| crystal | system | theory | remark | segregation energy of the most favorable segregation site, with respect to an interstitial site in bulk TiSi₂ (negative for binding) [eV] |
|---|---|---|---|---|
| interstitial H at the coincidence interface of C54 TiSi2(001) with N-terminated wurtzite AlN(000-1) | one solute atom per 0.79 nm², matched at 4:9 surface cells, rotated by 0.1°, AlN strained by 2.5% and 1.9%, with a the shortest axis and c the longest | DFT (PBEsol) | not checked against measurements; an idealized interface, with no sites tried inside the AlN | -0.71 |